Within MACE-MPA-0 (machine-learned potential), Zr3Mo3GaSn in R3 is found to have a volume per atom of 18.5 Å³/atom.